## C₃TaTi₃ (space group Cmcm), +1.6% biaxial strain in the (010) plane
HSEsol+SOC results
DOS within ~0.4 eV of EF: 0.303 states/eV per atom

## AuCo₄Cu₅Hf₆ (space group Amm2), -2.4% uniaxial strain along [001], other dimensions held
PBEsol results
DOS within ~0.4 eV of EF: 0.735 states/eV per atom
elastic strain energy: 6.282 meV per atom
uniaxial stress (tension positive): -5.710 GPa